Simulation summary

When a Ta dopant on an Al site (TaAl) in corundum (aluminium oxide) (0 charge state, S = 1, near-C3 symmetry) is calculated with PBEsol on HSE06 geometries, the total aluminum spin population is 0.09 electrons, the total oxygen spin population is 0.57 electrons and the total tantalum spin population is 1.34 electrons. We ran rev-vdW-DF2 on an ordered monolayer of the phosphonic acid C6H2F5O3P (R-PO(OH)2 → RPO3H* + H*, R = pentafluorophenyl, H* on a surface anion) on uncoated wurtzite-phase ZnO (10-10) (2.98 molecules/nm², 1 per cell) (remark: this kind of calculation missed its lab check; such changes were mostly too negative) and found that its work function shift ΔΦ on coating (vacuum-level step, excluding band bending) is 0.92 eV.